Computed values

| Crystal | System | Theory | Remark | Solution energy (taking up fluorite CeO2 and giving off monoclinic HfO2) [eV per Ce] | Vacuum-level step change ΔΔE_vac (doped minus undoped, dopant side minus opposite side) [eV] |
|---|---|---|---|---|---|
| vacuum-separated HfO2 (101) slab containing 6 cation planes and constructed from the tetragonal structure (space group P42/nmc) | indexed on a 3.6 × 3.6 × 5.2 Å cell, bare, doped with 1 Ce for Hf per 45 Å² cell, dopants in the second cation layer | PBEsol on r2SCAN+rVV10 geometries | not checked against measurements; the doped film is only metastable | 0.293 | -0.01 |